Calculations on a (010)-oriented Mn2B surface [#70] (3.5 Å thin film) with LDA yield a DOS within ~0.2 eV of EF of 1.067 states/eV per atom, an electron spin polarization in an energy window around EF of 25.10 % and a maximum site-projected spin moment of 3.019 μ_B.
Calculations on a (100) surface slab of BaPdGe3 (ca. 9 Å thick) with BLYP (remark: doubtful) yield a DOS within ~0.2 eV of EF of 0.403 states/eV per atom.
With LDA, we obtain for MoSi2-type Au2Al [I4/mmm] a DOS within ~0.2 eV of EF of 0.239 states/eV per atom and an average electron speed at the Fermi level of 11.57 10⁵ m/s.
Calculations on Ca4La [#166] with vdW-DF3-opt2 yield a DOS within ~0.2 eV of EF of 1.534 states/eV per atom.
Calculations on the (11-20) surface of IrAg2CuAl4 [P3m1] (10.5 Å film) with r2SCAN-L (remark: doubtful: the cells may differ in a second way, such as a distortion that only some of them made, so their differences needn't come from the stated change) yield a DOS within ~0.2 eV of EF of 0.351 states/eV per atom.
With GGA-PBEsol, we obtain for a (100)-oriented CaGa3Al surface [#107] (8.6 Å thin film) (remark: doubtful) a DOS within ~0.2 eV of EF of 0.389 states/eV per atom.
Calculations on the (0001) surface of Mn [P63/mmc] (4.0 Å film) with GGA-PBEsol yield a DOS within ~0.2 eV of EF of 1.333 states/eV per atom.
Calculations on a sheet of NbW2S3Te3 [Cm] (1 layer) with r2SCAN+rVV10 yield a DOS within ~0.2 eV of EF of 0.404 states/eV per atom.
Calculations on a (0001)-oriented Bi3Se3O surface [#176] (12.1 Å thin film) with r²SCAN yield a DOS within ~0.2 eV of EF of 0.367 states/eV per atom.
With optPBE-vdW, we obtain for the (10-10) surface of MgScPd4Ga2 [R-3m] (3.8 Å film) a DOS within ~0.2 eV of EF of 0.466 states/eV per atom.
Calculations on a (010) film of VRh5 (about 11 Å thick, with Ir for the outermost Rh) with TM yield a DOS within ~0.2 eV of EF of 0.972 states/eV per atom.
With GGA-PBEsol, we obtain for a (010) surface slab of CN (t ≈ 11 Å, outermost C atoms replaced with Si) a DOS within ~0.2 eV of EF of 0.232 states/eV per atom.
With HSE03, we obtain for a (110)-oriented Nb5Se4 surface [#87] (7.0 Å thin film) (remark: doubtful: the average over energy may be far from the value at the Fermi level itself, and can even change the other way) a DOS within ~0.2 eV of EF of 0.579 states/eV per atom.
Calculations on a (100)-oriented Ca3PdZn8 surface [#12] (13.1 Å thin film) with HSE06 yield a DOS within ~0.2 eV of EF of 0.341 states/eV per atom.
Calculations on the (10-10) surface of V4Au2CN [P-3m1] (7.6 Å film) with HSE06 yield a DOS within ~0.2 eV of EF of 0.471 states/eV per atom.
With LDA, we obtain for Ni2CuIn2 [#164] a DOS within ~0.2 eV of EF of 0.573 states/eV per atom.
With r²SCAN, we obtain for a (010)-oriented PtPdIn surface [#12] (4.1 Å thin film) (remark: doubtful) a DOS within ~0.2 eV of EF of 0.641 states/eV per atom.
Calculations on the (100) surface of BaIrRhP2 [I-4m2] (7.8 Å film) with r2SCAN+SOC yield a DOS within ~0.2 eV of EF of 0.287 states/eV per atom.
Calculations on the (100) surface of NiTi [Pnma] (10.2 Å film) with OFR2 yield a DOS within ~0.2 eV of EF of 1.003 states/eV per atom.
With optPBE-vdW, we obtain for a (001)-oriented ScPtAl surface [#62] (15.0 Å thin film) a DOS within ~0.2 eV of EF of 0.605 states/eV per atom.
With optB86b-vdW, we obtain for a (100)-oriented HfCuSiAs surface [#129] (7.2 Å thin film) a DOS within ~0.2 eV of EF of 0.448 states/eV per atom.
With r2SCAN+D3(BJ)-ATM, we obtain for V2Pd3 [#139] a DOS within ~0.2 eV of EF of 0.928 states/eV per atom.
With r²SCAN, we obtain for a (100)-oriented CaIr2SiGe surface [#107] (6.2 Å thin film) a DOS within ~0.2 eV of EF of 0.585 states/eV per atom.
With vdW-DF2, we obtain for a (110)-oriented Co2CuAl2 surface [#139] (8.0 Å thin film) a DOS within ~0.2 eV of EF of 0.661 states/eV per atom, an electron spin polarization in an energy window around EF of -37.81 % and a maximum site-projected spin moment of 1.262 μ_B.